DFT results

crystal	case	theory	remark	ΔVm (> 0 if the migration barrier rises under compression) [Å³]	dE_m/dε for in-plane biaxial strain, (001) plane (ε > 0 in tension) [meV/%]	smallest signed change in migration barrier per unit tensile strain over all orientations, uniaxial stress along [100] [meV/%]	max. dE_m/dε over orientations (uniaxial stress ∥ [100], tensile ε > 0) [meV/%]
4H-CSi	V_C-mediated O_C diffusion, path: the lowest for long-range travel within one plane, charge +2	r²SCAN	a rival form or path lies close; not checked against measurements	2.2	238	1	234